First-principles data

Formula  Symmetry  Theory  Remark  E_f [eV/atom]
Al2 Ca1 Cu2 Mg1  P-3m1  hybrid DFT (HSE06)  doubtful: it includes the strain energy of another functional's geometry  -0.21